Calculated properties

Formula  System  Theory  TS Mo···O distance (bond cleavage) [angstrom]  ν_imag of the transition state (magnitude, slab frozen) [cm^-1]  Q_ads^TS (Bader, net) [e]  ZPVE correction to the forward barrier height [eV]
the reaction MoO(acac)2* → Mo(acac)2* + O* on Mo(110)  acac: acetylacetonate  rev-vdW-DF2  2.92  220  -3.30  -0.05